Calculated properties

Compound & Space group & Case & Method & Remark & Result \\
\hline
TiGd$_2$O$_5$ & No. 62 & - & HSE06 hybrid DFT & - & calculated VBM–CBM gap 5.14 eV \\
RhAl$_8$Ca$_3$O$_{16}$ & No. 8 & - & r2SCAN meta-GGA & - & crystallographic density D$_x$ 4.03 g/cm3; decomposition energy (negative if stable) 85 meV/atom; atomisation energy per atom 6.12 eV/atom \\
TaNb2O6 & P42/mnm & - & HSE06 with spin-orbit coupling where it matters, at 300 K & without spin-orbit coupling & m*$_{DOS}$,e (HSE06) 1.50 m₀ \\
half-Heusler BiCuMg & - & (110) slab & the study of adsorption in BEEF-vdW (on RPBE's structures) & - & standard deviation of the hydrogen adsorption energy over the BEEF-vdW ensemble 0.08 eV; BEEF-vdW uncertainty in the adsorption energy of CH$_3$ 0.12 eV; standard deviation of E$_{ads}$(H) − E$_{ads}$(CH$_3$) over the BEEF-vdW ensemble 0.07 eV \\
CaWO4 & I41/a & - & r2SCAN meta-GGA & - & self-trapping energy E$_{ST}$ of a hole 0.45 eV; self-trapped hole level depth 1.65 eV \\
InAlSe3 & P61 & - & r2SCAN meta-GGA & - & electronic dielectric permittivity ε$_{el}$ (r2SCAN meta-GGA) 5.99 \\
Nb$_5$Ge & No. 65 & - & DFT-LDA & - & V/N 16.6 Å^3/atom \\
Y$_3$SiN$_2$ & No. 194 & - & DFT-LDA & - & net spin moment 0.00 Bohr magnetons per atom \\